Task: estimate the r2SCAN+rVV10 result for substitutional La_Hf defect at the (100) 180° domain wall of Pca2_1 Hf0.5Zr0.5O2 (with the tetragonal pattern reversed and the polar layers in register, cations ordered in planes that alternate along c, charge -1, defect at (0, 0, 0) of the non-polar parent's cell, one defect per 51 Å² of wall).
Answer: shortest bond of La (at its best place at the wall) 2.22 Å, Bader charge of La (at its best place at the wall) 2.13 e, shortest bond of La (in its preferred domain) 2.22 Å and Bader charge of La (in its preferred domain) 2.14 e

Task: estimate the r2SCAN+rVV10 result for La in place of Hf paired with a vacancy of O at the 180° domain wall on (010) in polar orthorhombic (Pca21) HfO2 (with the tetragonal pattern reversed and the polar layers in register, which is locally Pbca, charge +1, defect at (0, 0, 0) and (0.25, -0.25, -0.25) of the non-polar parent's cell, 3-fold O site, one defect per 53 Å² of wall) (remark: the defect changes its form as the wall passes).
Answer: shortest bond of La (in its preferred domain) 2.28 Å and Bader charge of La (in its preferred domain) 2.13 e